{"formula": "monoclinic RbLiFe2Br8", "sg": "C2/m", "xc": "r²SCAN+U+rVV10", "electron mass (at 5° from the normal to the bc plane) [m_e]": 28, "electron mass (along b) [m_e]": 37}
{"formula": "tetragonal SrEuF4", "sg": "P4/mmm", "xc": "r²SCAN", "distance to the next valence band of its spin [eV]": 0.04}
{"formula": "rhombohedral Ba2SbAt", "sg": "R-3m", "xc": "HSE06", "calculated least direct gap [eV]": 1.66, "calculated band gap with spin-orbit coupling [eV]": 1.36, "calculated least direct gap with spin-orbit coupling [eV]": 1.53}
{"formula": "tetragonal ScPd14Te", "sg": "P4/mmm", "xc": "r²SCAN", "electrons per atom (filled shells, Te 5p)": 3.7, "band centre from the Fermi level (filled shells, Te 5p) [eV]": -5.68}